Computed values

formula; space group; system; functional; remark; result
gallium nitride; -; Ca-P pair (Ca_Ga–P_N), net magnetization 0 μB (q = +3), 1 μB (q = +2), metastable geometry for q = +2; r²SCAN; "it has rearranged away from the named sites; one charge is never the lowest (negative U); the same atoms are lower as another defect; one vibration describes it poorly; from an extrapolated curve; such barriers missed their lab check, and real ones can be far lower"; "classical electron capture barrier at charge +3 from the configuration coordinate diagram 0.02 eV; Marcus electron-capture barrier, q = +3 0.05 eV; Marcus barrier for valence-band hole capture by the +2 charge state 0.43 eV"
amorphous InGaZnO4 quenched at 3 K/ps; -; Ga atom (bonded to 5 O at 1.86 to 2.00 Å), quenched sample no. 6, free of defects; r²SCAN; "such values missed their lab check; a learned potential made the glass"; "C_Q (e²qQ/h) of ⁷¹Ga -6.7 MHz; quadrupole asymmetry parameter η 0.44"
aqueous [Cr(C3H4N2)2(H2O)4]³⁺; -; "octahedral, quartet, ligand bound by 2 ring N, protonated at ring N ×2; ligand, in any protonation state: pyrazole"; B3LYP-D4/C-PCM with no outer waters; -; maximum harmonic frequency ω_max 3788 cm-1
amorphous Ga-Zn-O with Ga:Zn = 1:1; -; "11 O atoms (those within 4 Å of the defect) at an O vacancy (charge 0; the missing O was bonded to 2 Ga and 1 Zn; nearest metals Ga at 1.2 Å, Ga at 1.6 Å, Zn at 2.1 Å, Zn at 2.8 Å and Ga at 3.2 Å)"; r²SCAN; "not checked against measurements; a learned potential made the glass"; mean O 1s ΔBE (initial state, same atoms, defective minus defect-free) -0.08 eV
(0001)-oriented α-Al2O3 with a hydroxylated surface (15.3 bridging OH sites/nm²); -; band of the Al-O stretch of OH bonded to two Al (2 modes per cell) at the reacting site after the step O-H* + Si(nPr)Cl3 → O-Si(nPr)Cl2* + HCl, cell area 1.4 nm²; r²SCAN+rVV10; the product may have lower forms; "average length of the bonds undergoing the stretching vibration 1.803 angstrom; longitudinal Cartesian force constant between the bonded atoms 11.6 eV/Å²"
β-gallium oxide; C2/m, no. 12; Be-vacancy pair (Be_Ga–v_Ga), charge -1, spin 1/2, on the Ga site with 4 O at a mean 1.84 Å and the Ga site with 6 O at a mean 2.00 Å, about C1 symmetry, nucleus: O with 1 O at 1.30 Å and 1 Ga at 2.20 Å, with the most spin; HSE; "this charge is never the stable one; the ground state is unsure"; "¹⁷O principal hyperfine coupling constant (smallest in magnitude) 41.4 MHz; ¹⁷O A-tensor eigenvalue of intermediate magnitude 45.6 MHz; principal component of A(¹⁷O) with the largest absolute value -226 MHz; core correction A1c to the ¹⁷O Fermi-contact hyperfine coupling 74.3 MHz"
an O vacancy with added H near the interface of monoclinic HfO2(001) on amorphous SiO2; -; 0.8 Å into the monoclinic HfO2 from interface 2; r²SCAN; "one site in one model; not checked against measurements"; hydrogen binding energy (positive when bound, relative to the free atom) for a charge-conserving reaction at q = 0 3.21 eV
reaction Ru(cod)(CO)3* → Ru(cyclo[CCH2CH2CHCHCH2CH2CH])(CO)3* + H* on Ru(0001) precovered with 7.5 O per nm²; -; 1.59 nm² cell, cod: 1,5-cyclooctadiene; rev-vdW-DF2; this method missed its lab check on clean surfaces' barriers; "transition-state energy referenced to the vapor-phase reactant -2.29 eV; ΔEa,app (covered − clean), with gas-phase reference states 1.46 eV"
hydroxylated (-111) surface of monoclinic ZrO2 with 4.5 bridging OH groups per nm²; -; N atom (bonded to H and 2 C) of intact adsorbed imidazole, at a coverage of 0.75/nm²; HSE06 ΔSCF on r²SCAN+rVV10 geometries; its lab check passed, but had no case like this; binding energy Eb of the nitrogen 1s level with respect to the vacuum level of the surface without adsorbates (calibrated to one measured line) 406.62 eV
AlMo3; Pm-3n, no. 223; Nb diffusing by the vacancy mechanism, replacing molybdenum, with a molybdenum-site vacancy as its partner; RPBE on r²SCAN geometries; not checked against measurements; solute–vacancy binding energy (positive = attractive) 0.15 eV
hexagonal SiC (4H, P6₃mc) with 3.0×10²¹ Tl atoms/cm³ occupying 6.25% of the C positions; -; ordered neutral h-site dopants, 4 Si neighbors, undoped-host lattice (r2SCAN), site sym. 3m, w/o SOC; HSE06 on r²SCAN geometries; not checked against measurements; calculated host Eg without dopants 3.137 eV
(110)-oriented aluminum with 6.7 × 10¹⁴ chlorine atoms/cm² added to its bare surface; -; recoil ejection of Al from the surface, Al pushed directly away from the surface along its normal, 7 Al-Al and 2 Al-Cl bonds holding it, 2.08 Å beneath the uppermost atom, 0.90 nm² cell at 0 K; r²SCAN+rVV10 on r²SCAN geometries; the same calculation in r2SCAN missed its lab check on differences between elements' cohesive energies; frozen-geometry removal energy E_rem of neutral Al 4.41 eV
aluminum nitride; -; Hf-vacancy pair (Hf_Al–v_N), spin state with total moment 2 μB for defect charge 0 and 1 μB for defect charge -1; r²SCAN; such values missed their lab check; luminescence band width at 0 K for capture of a hole by the defect with charge -1 0.51 eV
OH-terminated α-cristobalite SiO2(101) with 4.9 single Si-OH groups per nm²; -; band of the bend of OH bonded to Hf and Si (one mode per cell) at the reacting site after the step O-HfCl3* + O → O-HfOCl2* + Cl (earlier: HfCl4 binds at O-H and loses Cl as HCl), cell area 1.6 nm²; GGA-PBEsol; "not checked against measurements; the product may have lower forms"; IR intensity per cell with the field normal to the surface 400 km/mol
transition state for diffusion of Cl into the Si-terminated C49-TiSi2(021) surface; -; axes a < c < b, 1.2 Cl atoms/nm², between its most stable site up to 2.37 Å deep and that 2.37 to 4.73 Å deep; rev-vdW-DF2; "the real surface would probably be partly covered by its own adatoms; the saddle leads to a state with a displaced host atom"; "z(Cl) − z(top atoms of clean surface) -4.67 angstrom; shortest Cl–Si distance 2.14 angstrom; shortest Cl–Ti distance 2.22 angstrom; net Bader charge of Cl -1.03 e"
(2×1) reconstruction of clean Si(001); -; reaction GeH3SiH3(g) → GeH2SiH3* + H* (dissociative adsorption) at neighbouring atoms of two dimers in one row (bare Si and bare Si), 2.36 nm² supercell; transition-state theory on rev-vdW-DF2//r²SCAN+rVV10; r2SCAN+rVV10 missed its lab check on barriers; "log10 of the reaction rate per free site (s⁻¹) from the gas phase at 1 Torr and 400 °C 3.7; log10 of the reaction rate per free site (s⁻¹) from the gas phase at 1 Torr and 600 °C 3.0; log10 of the reaction rate per free site (s⁻¹) from the gas phase at 1 Torr and 800 °C 2.7; log10 of the reaction rate per free site (s⁻¹) from the gas phase at 1 Torr and 1000 °C 2.4; common logarithm of the rate coefficient in s⁻¹ for reaction from the adsorbed state at T = 400 °C 10.0; common logarithm of the rate coefficient in s⁻¹ for reaction from the adsorbed state at T = 600 °C 10.4"